Calculated properties

- orthorhombic Cs₈AgAuBr₆ in Immm, No. 71: vdW-DF2 energy of mixing from Cs4AuBr3 and Cs4AgBr3 in the Cmmm structure 0.101 meV/atom